First-principles data

Co2Zn (P-3m1, no. 164) by r2SCAN meta-GGA => first-neighbor distance r(Co–Co) 2.42 angstrom, first-neighbor distance r(Zn–Zn) 2.54 angstrom
Na3Pu2SbSe6 (C2/m) by r2SCAN+rVV10 => shortest Sb–Se bond length 2.88 angstrom, shortest Pu–Se bond length 2.92 angstrom, shortest Na–Se bond length 2.99 angstrom